solid Sn(C5H8NS2)(Me)2Cl (C5H8NS2 has SMILES S=C([S-])N1CCCC1) (molecular crystal, SG P-1, 2 f.u./primitive cell) was studied in rev-vdW-DF2 (remark: this method missed its lab check on differences between like compounds; this functional's sublimation energies depend on the pseudopotentials), where its sublimation energy excluding zero-point and thermal contributions equals 127.9 kJ/mol, its molar sublimation enthalpy Δ_subH_m(298 K) equals 122.8 kJ/mol, its cohesive energy of the crystal relative to unrelaxed molecules equals 138.3 kJ/mol and its energy of the gas-phase optimised molecule relative to the isolated molecule in its crystal conformation equals -10.4 kJ/mol. Within r2SCAN meta-GGA, an O atom (bonded to 3 Ga; 3.05 Å from the defect) at interstitial H (charge -1; as H on metal; nearest metals Ga at 1.5 Å, Ga at 2.9 Å, Ga at 2.9 Å, Ga at 3.0 Å and Ga at 3.3 Å) in amorphous Ga2O3 (remark: not checked against measurements; a learned potential made the glass; usually not the lowest form at this charge; without the cell's charged background, about 0.2 eV higher per unit of positive charge; with the core hole its sign may differ) is found to have an initial-state O 1s core-level binding energy shift relative to the O average in the defect-free film of 0.27 eV and an initial-state contribution to the O 1s binding energy shift, referenced to the same atom with no defect present of -0.03 eV. Within RPBE//r2SCAN+rVV10, the reaction O-AlMe2* + N2O → O-AlMe(OMe)* + N2 (oxidant's insertion; following O-H* + AlMe3 → O-AlMe2* + CH4; the grafted Al is bonded to one O and one OH of the surface) on hydroxylated (101) surface of α-cristobalite SiO2, 4.9 OH nm⁻², all single silanols (1.63 nm² surface cell) (remark: not checked against measurements) is found to have an activation barrier relative to the adsorbed state of 1.77 eV, a transition state energy with respect to the isolated reactants of 1.84 eV, a reverse barrier from the adsorbed products of 4.93 eV and an overall activation energy, largest rise from any state to a later one, with desorption included of 1.84 eV. Ag at an W site in a-WSi2 (averaged over sites) was studied in RPBE on r2SCAN geometries (remark: not checked against measurements; a learned potential made the glass; some hops differ from the host atom's; sites were chosen for an easy hop of the host's atom), where its binding energy to a neighboring W vacancy (positive = attractive) equals 0.50 eV. Within DFT-LDA, anatase TiO2 with 1 Pb for Ti and 1 O vacancy in 16 formula units (lowest arrangement found, stress-free, space group Pm, the ideal anatase cell's axes a ≤ b, single domain at 0 K and fixed strain) (remark: the same calculation in r2SCAN+rVV10 missed its lab check) is found to have an effective dielectric constant along the b axis over a ±1 MV/cm field range of 61.7, an electric-field-induced polarisation in the b direction under 1 MV/cm of 5.37 μC/cm2 and a stored energy density at 1 MV/cm along the b axis of 2.54 J/cm³. CHNC(CH3)NC adsorbed on the Co(0001) surface was studied in rev-vdW-DF2 (remark: this method missed its lab check; some starts fell apart, so it may be short-lived), where its reaction energy to form it from the gases CH4, NH3 and H2 equals 5.16 eV. Within LAK on r2SCAN geometries, an O atom (bonded to 1 In, 1 Ga and 1 Zn at 1.86 to 2.14 Å) in amorphous 2:1:1 indium-gallium-zinc oxide (pristine, quenched model 2) (remark: such values missed their lab check; a learned potential made the glass) is found to have an electric quadrupole coupling constant C_Q of the O-17 nucleus of 3.91 MHz. gaseous CoF(CO)2⁻ (doublet, anion of: dicarbonylfluorocobalt) was studied in ωB97X-D3(BJ), where its net atomic charge of cobalt in the Hirshfeld scheme equals -0.07 e, its net atomic charge of fluorine in the Hirshfeld scheme equals -0.43 e, its stockholder (Hirshfeld) charge on each carbon monoxide ligand equals -0.25 e, its integrated spin density on the Co atom (Hirshfeld partitioning) equals 1.30, its integrated spin density on the F atom (Hirshfeld partitioning) equals 0.08 and its Hirshfeld spin population on each CO ligand equals -0.19. a single Rh adatom on a (1×1) Rh monolayer on Ir(111) was studied in RPBE (remark: the same calculation in r2SCAN+rVV10 missed its lab check on metal adatoms; functionals disagree on its spin; the added element's arrangement is assumed), where its Eb of the adatom relative to the free atom (negative = bound) equals -3.574 eV. the aqueous reaction with reactants CH3C(O)OOH and SiF(SiH3)3 and products CH3COOH and SiF(SiH3)2(OSiH3) (undissociated solutes at 1 mol L⁻¹ in pure water, no explicit solvent molecules) was studied in DLPNO-CCSD(T)/CBS//B3LYP-D4 plus ωB97M-V/SMD solvation (remark: checked against only a few measurements), where its Gibbs free energy of reaction at 25 °C equals -527.3 kJ/mol. wurtzite Al0.75Sc0.25N with La on 2.08% of the cation sites (stress-free, one quasi-random Al35Sc12LaN48 cell, lowest unconstrained path found for polarization reversal in 48 formula units) was studied in GGA-PBEsol (remark: not checked against measurements), where its polarization switching barrier equals 77.4 meV per formula unit. Within ωB97M-V//r2SCAN+rVV10, the reaction N-H* + RuCpEt(CO)2 → N-RuEt(CO)2* + CpH (RuCpEt(CO)2 = dicarbonyl(cyclopentadienyl)(ethyl)ruthenium) at a full inhibitor layer of acetic acid (bound by AcOH + NH2* → C2H3O2* + NH3; 4.3 per nm²), less one molecule per cell, on a-Si3N4 with 4.3 NH2/nm² and 4.3 NH/nm² (1.16 nm² supercell) (remark: not checked against measurements; its edge-sharing tetrahedra may be unusually reactive; one patch of a glass that a learned potential made; the slab has a lower form) is found to have a TS energy relative to separated reactants of 1.86 eV, an activation energy from the adsorbed state of 2.80 eV, a transition-state energy difference between the inhibited and uninhibited surfaces (inhibited − uninhibited, each at its best site) of 0.59 eV, a final-state energy with products adsorbed, relative to reactants at infinite separation of 1.14 eV and an energy of the separated products relative to the separated reactants of 1.58 eV.